Compound  Space group  Functional  Volume [Å³/atom]
SrPdCuAs2  P4/nmm  DFT-r2SCAN  19.5
CaGeF  R-3m  DFT-r2SCAN  18.3